Simulation summary

Within PBE, Rb3LuCl6 (space group R-3c) is found to have a theoretical direct band gap of 5.24 eV.
Within HSE06, Cs3KFeSe3 (space group P31c) is found to have a theoretical direct band gap of 3.01 eV.
Cs₂Ag₂HfS₄ (space group C222) was studied in HSE06, where its theoretical direct band gap equals 3.66 eV.
Cr2VMoO8 (space group Cm) was studied in r2SCANh, where its theoretical direct band gap equals 1.42 eV and its calculated density equals 5.10 g/cm^3.
NaSbTeO₆ (space group R3) was studied in r2SCAN, where its theoretical direct band gap equals 3.57 eV.
Within rev-vdW-DF2, Pb₅S₄I₂ (space group R3̄m) is found to have a theoretical direct band gap of 0.74 eV.
Within r2SCAN, Sr₄Fe₂O₇ (space group C2/m) is found to have a theoretical direct band gap of 1.66 eV.
Within HSE06, CsLuMo₂O₈ (space group P3̄m1) is found to have a theoretical direct band gap of 5.73 eV and a calculated density of 4.04 g/cm^3.
Within PBE, KNbF₆ (space group Cmcm) is found to have a theoretical direct band gap of 5.61 eV.
Within HSE06, Li₄Ba₃Si₂N₆ (space group C2/m) is found to have a theoretical direct band gap of 2.71 eV.
Within r2SCAN+U, MnFe₂TcO₆ (space group Pc) is found to have a theoretical direct band gap of 1.19 eV.
Within HSEsol, Na₂PdS₂ (space group Immm) is found to have a theoretical direct band gap of 2.38 eV, a calculated density of 3.72 g/cm^3 and an energy relative to competing phases of 13 meV atom⁻¹.
TlHgI₃ (space group Pnma) was studied in r2SCAN+rVV10, where its theoretical direct band gap equals 2.04 eV.
Ba₄MnNbO₉ (space group P2) was studied in r2SCAN+U, where its theoretical direct band gap equals 1.13 eV.
TlH₂SI (space group Pmma) was studied in HSE06, where its theoretical direct band gap equals 3.03 eV.
NaPO₃ (space group P1̄) was studied in r2SCAN0, where its theoretical direct band gap equals 8.60 eV, its calculated density equals 2.73 g/cm^3 and its energy relative to competing phases equals -73 meV atom⁻¹. Measurements on NaPO3 (Pnma) find a density of 2.49 g/cm³.